Computed values

Q: What does LAK on r²SCAN geometries give for an O atom (bonded to 2 In and 2 Zn at 1.95 to 2.24 Å) in a-InGaZnO (In:Ga:Zn = 2:1:3) (quenched structure 3, no defects) (remark: such values missed their lab check; a learned potential made the glass)?
A: The ¹⁷O quadrupole coupling C_Q (eQV_zz/h) is 2.06 MHz.

Task: estimate the LAK on r²SCAN geometries result for an O atom (bonded to 3 Ga and 1 Zn; 2.61 Å from the defect) at an O vacancy (charge 0; the missing O was bonded to 2 Ga and 1 Zn; nearest metals Ga at 1.6 Å, Zn at 1.7 Å, Ga at 2.2 Å, Ga at 2.6 Å and In at 3.3 Å) in a-InGaZnO (In:Ga:Zn = 1:4:1) (remark: such values missed their lab check; a learned potential made the glass).
Answer: ¹⁷O quadrupole coupling C_Q (eQV_zz/h) -2.77 MHz

Task: estimate the r²SCAN with semicore states result for an O atom (bonded to 3 In and 1 Zn at 2.09 to 2.20 Å) in a-InZnO (In:Zn = 2:1) (quenched structure 3, no defects) (remark: such values missed their lab check; a learned potential made the glass).
Answer: ¹⁷O quadrupole coupling C_Q (eQV_zz/h) 3.35 MHz

Q: What does r²SCAN with semicore states give for an O atom (bonded to 2 Ga and 1 Zn at 1.86 to 1.99 Å) in a-InGaZnO (In:Ga:Zn = 3:2:1) (quenched structure 3, no defects) (remark: such values missed their lab check; a learned potential made the glass)?
A: The ¹⁷O quadrupole coupling C_Q (eQV_zz/h) is 5.67 MHz.

Q: What does LAK on r²SCAN geometries give for an O atom (bonded to 4 Zn at 1.90 to 2.07 Å) in a-InGaZnO (In:Ga:Zn = 5:1:6) (quenched structure 6, no defects) (remark: such values missed their lab check; a learned potential made the glass)?
A: The ¹⁷O quadrupole coupling C_Q (eQV_zz/h) is -2.07 MHz.

Task: estimate the LAK on r²SCAN geometries result for an O atom (bonded to 2 Ga and 1 Zn; to 3 Ga and 1 Zn without the defect; 3.91 Å from the defect) at interstitial H (charge -1; as a hydroxyl; nearest metals Ga at 2.4 Å, Ga at 2.6 Å, Zn at 2.7 Å, Ga at 2.8 Å and Ga at 2.8 Å) in a-GaZnO (Ga:Zn = 1:1) (remark: such values missed their lab check; a learned potential made the glass; metals trap two of the electrons).
Answer: ¹⁷O quadrupole coupling C_Q (eQV_zz/h) 5.02 MHz

Q: What does r²SCAN give for an O atom (bonded to 1 Ga and 3 Zn; 2.74 Å from the defect) at an O vacancy holding two H (charge 0; as two H on metals; the missing O was bonded to 2 Ga and 2 Zn; nearest metals Ga at 2.2 Å, Ga at 2.4 Å, Zn at 2.5 Å, Zn at 2.6 Å and Ga at 3.6 Å) in a-GaZnO (Ga:Zn = 2:1) (remark: such values missed their lab check; a learned potential made the glass)?
A: The ¹⁷O quadrupole coupling C_Q (eQV_zz/h) is -2.23 MHz and the quadrupole asymmetry parameter η is 0.69.

Task: estimate the LAK on r²SCAN geometries result for an O atom (bonded to 1 In and 3 Zn; 2.84 Å from the defect) at interstitial H (charge +1; as a hydroxyl; nearest metals Zn at 2.2 Å, Zn at 2.4 Å, Zn at 2.5 Å, Zn at 2.6 Å and Zn at 3.0 Å) in amorphous In-Zn oxide (In:Zn = 1:5) (remark: such values missed their lab check; a learned potential made the glass; includes a lasting rearrangement of the glass).
Answer: ¹⁷O quadrupole coupling C_Q (eQV_zz/h) -1.69 MHz